Simulation summary

[DFT-r2SCAN] MoCrAs2 (Imm2): As 4p orbital occupancy per atom = 3.5, centre of gravity of the occupied As 4p states with respect to the Fermi energy = -4.18 eV